Computed values

Task: estimate the HSE06 hybrid DFT result for Pb2CSn in Ama2 (remark: doubtful: it includes the strain energy of another functional's geometry).
Answer: ΔHf 0.81 eV/atom

Q: What does r2SCAN meta-GGA give for tetragonal Pt10AlTiP2 in #139?
A: The ΔHf is -0.69 eV/atom.

Task: estimate the PET-OMat-S (machine-learned potential) result for rhombohedral In2B3N3P2 in #160 (remark: doubtful: it includes the strain energy of another functional's geometry).
Answer: ΔHf 0.13 eV/atom

Task: estimate the r2SCAN meta-GGA result for cubic WPbCu6S8 in #216.
Answer: ΔHf -0.45 eV/atom

Q: What does HSE06 hybrid DFT give for Y3PtCd2 in P-3m1 (remark: doubtful: it includes the strain energy of another functional's geometry)?
A: The ΔHf is -0.70 eV/atom.

Q: What does r2SCAN meta-GGA give for CsRbSn2O3 in R-3m?
A: The ΔHf is -1.59 eV/atom.

Task: estimate the HSE06+D3(BJ) result for orthorhombic CO2 in #60 (remark: doubtful: it includes the strain energy of another functional's geometry).
Answer: ΔHf -1.30 eV/atom

Task: estimate the DFT (PBEsol) result for trigonal In2V3TiSi2 in #156.
Answer: ΔHf -0.01 eV/atom

Q: What does r2SCAN+D3(BJ) give for orthorhombic AtBr2F in #36?
A: The ΔHf is -0.85 eV/atom.

Task: estimate the DFT (PBEsol) result for trigonal Ti4Si2CN in #164.
Answer: ΔHf -1.14 eV/atom

Q: What does N12 give for orthorhombic ReWNb2Te8 in #25 (remark: doubtful: it includes the strain energy of another functional's geometry)?
A: The ΔHf is -0.27 eV/atom.

Q: What does r2SCAN meta-GGA give for rhombohedral Pb3Mg4S6Se in #160?
A: The ΔHf is -1.08 eV/atom.